Calculated properties

[r2SCAN meta-GGA] (100) AsIn3Sb2 surface [I-4m2, tetragonal], 9.0 Å film: surface energy γ = 0.46 J/m2
[optB88-vdW] BaSi2 [P6/mmm], (11-20) surface, 10.2 Å film (remark: doubtful: it includes the strain energy of another functional's geometry): surface energy γ = 0.40 J/m2
[DFT (PBE)] (010) AlAsGa2Sb2 surface [Imm2, orthorhombic], 4.3 Å film: surface energy γ = 0.41 J/m2
[SevenNet-0 (machine-learned potential)] (11-20) As2BGa surface [R3m, rhombohedral], 7.4 Å film: surface energy γ = 0.30 J/m2
[DFT (PBE)] (111) fluorite calcium fluoride surface, 15.7 Å film: surface energy γ = 0.37 J/m2 [measured: surface energy 0.45 J/m² ((111) face, 298 K)]
[DFT (PBEsol)] CoAg [R-3m], (11-20) surface, 9.3 Å film: surface energy γ = 1.35 J/m2
[PET-OMat-S (machine-learned potential)] RuNiAl2 [P4/mmm], (110) surface, 10.5 Å film: surface energy γ = 1.88 J/m2
[DFT (PBE)] V3CN2 [P-3m1], (10-10) surface, 7.6 Å film: surface energy γ = 2.09 J/m2